TaRhCo4 in F-43m, Sc_{Ta}, site fraction 1/4 by DFT (PBEsol) => substitution energy -0.10 eV
Sc3AlO6 in C2/m, Ti_{Sc} (5-fold site), site fraction 1/12 by optPBE-vdW (remark: doubtful: it includes the strain energy of another functional's geometry) => substitution energy 2.06 eV
CN in Pnnm, Be substituting for N, 1 in 16 by hybrid DFT (HSE06) => substitution energy 2.66 eV
PdPt3S4 in P42/m, Cl_{S}, site fraction 1/16 by DFT (r2SCAN) => substitution energy 1.36 eV
Hf9TiIn2 in P4/mmm, Zr_{Hf} (site 2 of 4), site fraction 1/18 by MS-PBEl => substitution energy -0.11 eV
Cs2ThCl6 in Fm-3m, Ba_{Cs}, site fraction 1/8 by SevenNet-l3i5+D3(BJ) (machine-learned potential) => substitution energy -1.11 eV
Sr3Sc2Cu2O5Se2 in I4/mmm, S_{Se}, site fraction 1/4 by r2SCAN+SOC (remark: doubtful: it includes the strain energy of another functional's geometry) => substitution energy -0.23 eV
NiAs-type ScTe, Mo_{Sc}, site fraction 1/24 by DFT (LDA) (remark: doubtful: it includes the strain energy of another functional's geometry) => substitution energy 3.46 eV
Ir3InB in R-3m, Mg substituting for In, 1 in 7 by DFT (r2SCAN) => substitution energy -1.02 eV
Ba3Au2Zn2P4 in P-3m1, Cu_{Zn}, site fraction 1/8 by DFT (r2SCAN) => substitution energy 0.47 eV
MgCd3S4 in P3m1, In_{Mg}, site fraction 1/4 by SevenNet-0 (machine-learned potential) => substitution energy 1.50 eV
Nb4ZnAlC2 in P-6m2, N_{C}, site fraction 1/8 by SevenNet-0 (machine-learned potential) => substitution energy -0.99 eV
zinc blende ZnS in F-43m, Bi_{S}, site fraction 1/16 by DFT (r2SCAN) => substitution energy 4.23 eV
In4NPAs2 in Pm, Cd_{In} (site 1 of 4), site fraction 1/16 by DFT (r2SCAN) => substitution energy 1.00 eV
Ga4TeS3 in P3m1, As_{Te}, site fraction 1/4 by r2SCAN+D3(BJ) (remark: doubtful) => substitution energy 0.28 eV
fluorite-type PtAl2, Mo_{Pt}, site fraction 1/16 by SG4 => substitution energy 4.34 eV
Cs2Li3GaO4 in Ibam, Ni_{Li} (site 2 of 2), site fraction 1/12 by vdW-DF-cx (remark: doubtful: it includes the strain energy of another functional's geometry) => substitution energy 3.77 eV
NbW3S2Se6 in Imm2, Al_{W} (next to 6 Se), site fraction 1/6 by SG4 (remark: doubtful: it includes the strain energy of another functional's geometry) => substitution energy 2.78 eV
Mg4STe3 in Pmn21, As_{S}, site fraction 1/4 by SevenNet-l3i5 (machine-learned potential) => substitution energy 2.06 eV
LiScRhSb in F-43m, Pd substituting for Rh, 1 in 8 by DFT (r2SCAN) (remark: doubtful) => substitution energy 1.16 eV
YAG (Y3Al5O12) in Ia-3d, Sc_{Y}, site fraction 1/12 by r2SCAN+rVV10 => substitution energy 0.71 eV
Sr2La2O5 in Cmce, Hf_{La}, site fraction 1/8 by DFT (r2SCAN) => substitution energy 1.65 eV
Rh7Pt in Fm-3m, Cu substituting for Pt, 1 in 4 by DFT (r2SCAN) => substitution energy 0.51 eV
In3Al2P5 in C2/m, Si_{Al}, site fraction 1/6 by r2SCAN+rVV10 (remark: doubtful: the cells may differ in a second way, such as a distortion that only some of them made, so their differences needn't come from the stated change) => substitution energy 0.63 eV
Ti4GaN2 in Cmcm, Al_{Ga}, site fraction 1/6 by hybrid DFT (HSE06) => substitution energy 0.55 eV
Ca2Zn4GeSi3 in C222, In_{Si} (5-fold site), site fraction 1/9 by DFT (PBEsol) => substitution energy 0.54 eV
PbCdI4 in C2/m, Bi_{Cd}, site fraction 1/6 by r2SCAN+rVV10 (remark: doubtful) => substitution energy 1.98 eV
AgAlS2 in Pna21, Se_{S} (site 2 of 2), site fraction 1/16 by SevenNet-0 (machine-learned potential) => substitution energy 0.29 eV
NpSi3 in P4/mmm, Hf_{Np}, site fraction 1/8 by GAM (remark: doubtful) => substitution energy 1.36 eV
BaV2P2 in I4/mmm, C_{P}, site fraction 1/10 by r2SCAN+SOC => substitution energy 1.81 eV
GaAl2BAs4 in R3m, Sn_{Ga}, site fraction 1/4 by hybrid DFT (HSE06) (remark: doubtful: it includes the strain energy of another functional's geometry) => substitution energy 2.11 eV
La5Ru2Au in Fmmm, Co_{Ru}, site fraction 1/8 by DFT (r2SCAN) => substitution energy 1.01 eV